Calculated properties

Within HSE, a nearest-neighbor Fᵢ–F_O pair in monoclinic zirconia (charge +1, spin 1/2, on the O site with 3 Zr at a mean 2.09 Å, about C1 symmetry, nucleus: Zr with 7 O at 2.05 to 2.27 Å, 3.53 Å from the atom with the most spin) (remark: the isotropic part lacks core polarization) is found to have a ⁹¹Zr anisotropic hyperfine coupling constant b (A∥ = a + 2b) of -0.11 MHz.